crystal	symmetry	case	method	remark	equilibrium activation energy of diffusion by Ti vacancies, from its most stable site (Ti-rich) [eV]	equilibrium activation energy of diffusion by Ti vacancies, from its most stable site (N-rich) [eV]
dititanium nitride (Ti2N)	P4_2/mnm, #136	indium impurity atoms dissolved, Δμ_i ≤ 0 and vacancy E_f ≥ 0 as the only bounds on the rich limits, no limits from other compounds	RPBE on r2SCAN geometries	the same calculation in r2SCAN missed its lab check; this route is in doubt	4.70	2.93